{"formula": "Zn2CuRh3", "case": "(010) film, approximately 13 Å thick, {110} in cubic notation, with silver replacing the outermost copper", "xc": "PBEsol", "density of states N(E) averaged over approximately EF ± 0.2 eV [states/eV per atom]": 1.229}
{"formula": "Pt5Rh", "case": "(100) film, thickness ≈ 10 Å, Ni substituted for the outermost Pt", "xc": "PBEsol", "density of states N(E) averaged over approximately EF ± 0.2 eV [states/eV per atom]": 1.713, "spin polarization P close to the Fermi level [%]": -23.94, "largest single-site spin moment (m_max) [Bohr magnetons]": 0.915}
{"formula": "MoTa5(110) surface", "sg": "#123", "case": "t_film = 6.9 Å", "xc": "PBEsol", "density of states N(E) averaged over approximately EF ± 0.2 eV [states/eV per atom]": 1.159}
{"formula": "RuPtAl4", "sg": "R-3m", "xc": "PBEsol", "density of states N(E) averaged over approximately EF ± 0.2 eV [states/eV per atom]": 0.476}
{"formula": "manganese disilicide", "case": "(001) film, thickness ≈ 15 Å, Sn substituted for the outermost Si", "xc": "r2SCAN", "density of states N(E) averaged over approximately EF ± 0.2 eV [states/eV per atom]": 0.388, "spin polarization P close to the Fermi level [%]": -39.13, "largest single-site spin moment (m_max) [Bohr magnetons]": 2.459}
{"formula": "PtFe4(110) surface", "sg": "#87", "case": "t_film = 4.6 Å", "xc": "HSE06", "density of states N(E) averaged over approximately EF ± 0.2 eV [states/eV per atom]": 0.368, "spin polarization P close to the Fermi level [%]": -18.38, "largest single-site spin moment (m_max) [Bohr magnetons]": 3.399}
{"formula": "MoAl4", "sg": "I4/m", "xc": "r2SCAN", "density of states N(E) averaged over approximately EF ± 0.2 eV [states/eV per atom]": 0.478}
{"formula": "Ir2Mg(10-10) surface", "sg": "#194", "case": "t_film = 13.4 Å", "xc": "HSE06", "density of states N(E) averaged over approximately EF ± 0.2 eV [states/eV per atom]": 0.587}
{"formula": "Sn3Y", "case": "(111) film, thickness ≈ 11 Å, Pd substituted for the outermost Sn", "xc": "r2SCAN", "remark": "doubtful", "density of states N(E) averaged over approximately EF ± 0.2 eV [states/eV per atom]": 0.281}
{"formula": "Mn3Co", "sg": "I4/mmm", "xc": "LDA", "density of states N(E) averaged over approximately EF ± 0.2 eV [states/eV per atom]": 1.498, "largest single-site spin moment (m_max) [Bohr magnetons]": 0.000}
{"formula": "Ga2Y2Se", "sg": "#166", "xc": "HSE06", "density of states N(E) averaged over approximately EF ± 0.2 eV [states/eV per atom]": 0.186}
{"formula": "In3Rh7", "sg": "#12", "xc": "rMS-RPBEl", "density of states N(E) averaged over approximately EF ± 0.2 eV [states/eV per atom]": 0.965}
{"formula": "GaMo2C", "case": "(10-10) film, thickness ≈ 8 Å, Sn substituted for the outermost Ga", "xc": "vdW-DF3-opt1", "density of states N(E) averaged over approximately EF ± 0.2 eV [states/eV per atom]": 0.686}
{"formula": "MgAu3Zn4", "sg": "C2/m", "case": "(010) surface, 3.6 Å film", "xc": "HSE06", "remark": "doubtful", "density of states N(E) averaged over approximately EF ± 0.2 eV [states/eV per atom]": 0.285}
{"formula": "Cu8Ge(100) surface", "sg": "#139", "case": "t_film = 3.8 Å", "xc": "vdW-DF3-opt1", "remark": "doubtful", "density of states N(E) averaged over approximately EF ± 0.2 eV [states/eV per atom]": 0.391}
{"formula": "Hf4ZrC2N3", "sg": "I4mm", "case": "(110) surface, 9.1 Å film", "xc": "r2SCAN", "density of states N(E) averaged over approximately EF ± 0.2 eV [states/eV per atom]": 0.195}